With LDA, we obtain for Mn₂Sb₂Te₅ (P3̄m1) (remark: doubtful: it includes the strain energy of another functional's geometry) an E_f of 0.0 eV per atom.